Computed values

| Crystal | Symmetry | System | Functional | Remark | Result | measured |
|---|---|---|---|---|---|---|
| Cd2Si2P3As | #5 | keeping the Mg2Si2P3As lattice | HSE06 hybrid DFT | - | calculated lowest direct bandgap 1.748 eV | - |
| SrRuFeGe2 | #22 | - | DFT (PBEsol) | - | V/N 18.0 Å^3/atom | - |
| ZrNbMo | #107 | - | DFT-LDA | - | near-Fermi-level density of states (DOS, window half-width ≈ 0.2 eV) 1.211 states/eV per atom; average Fermi velocity 3.239 10⁵ m/s | - |
| ordered Sn0.2Ge0.8 | #74 | ε_biax = +2.4% in the (100) plane, all other strains zero | DFT (PBEsol) | without LO-TO splitting | top zone-centre optical mode 254 cm⁻¹ | - |
| Sr3ZnN2O | #123 | - | MACE-MPA-0+D3(BJ) (machine-learned potential) | - | ΔE_f -1.34 eV per atom | - |
| ordered CaS0.8Se0.2 | #12 | - | DFT-LDA | - | aggregate shear-wave velocity V_S 3.830 km/s; θ_D^el 447.5 K | - |
| Ti2PbO2 | #139 | - | r²SCAN+rVV10 | - | V/N 14.6 Å^3/atom | - |
| wurtzite aluminum antimonide | #186 | -0.75% (0001) biaxial strain | DD-r²SCANH | - | calculated energy gap 1.74 eV | unstrained AlSb (phase not stated): band gap = 1.6 eV (indirect, conduction minimum near X) |